{"compound": "Mg3SeS2", "space_group": "Cc", "method": "r2SCAN meta-GGA", "index of refraction (polarization at polar angle 89° from z, azimuth 0° from x)": 1.982, "refractive index for polarisation parallel to the b-axis": 1.983, "index of refraction (polarization at polar angle 1° from z, azimuth 180° from x)": 1.984}
{"compound": "θ-TaN", "space_group": "P-6m2", "system": "at 600 K", "method": "r2SCAN meta-GGA", "remark": "metallic, and in good metals electrons carry most of the heat; the lattice part leaves out scattering by electrons, so may be too high", "κ_ph ∥ a [W/m·K]": 320, "lattice thermal conductivity along [010] [W/m·K]": 320, "LTC along the c-axis [W/m·K]": 270}
{"compound": "defect chalcopyrite HgIn2Te4", "method": "r2SCAN meta-GGA", "n_o": 3.127, "refractive index for polarisation parallel to the c-axis": 3.096}
{"compound": "cubic BaSnO3", "space_group": "Pm-3m", "method": "r2SCAN meta-GGA", "Fröhlich coupling constant α for electrons": 1.21, "electron polaron binding energy [meV]": 72, "conduction-band polaron mass [mₑ]": 0.24, "Frohlich coupling strength for holes": 3.55, "E_b (hole polaron) [meV]": 218, "polaron mass for holes [mₑ]": 4.3}